DFT results

| Formula | Case | Functional | Remark | Highest occupied energy level vs. that of the ferroelectric Pca2_1 film, aligned on the anions [eV] | Conduction band minimum relative to that of the polar Pca21 film (aligned at the anions) [eV] |
|---|---|---|---|---|---|
| antipolar orthorhombic (Pbca) HfO2 | clamped to the polar phase's (001) plane at +1% biaxial strain, in its own lowest orientation | HSE06 on r²SCAN+rVV10 geometries | not checked against measurements | -0.13 | -0.24 |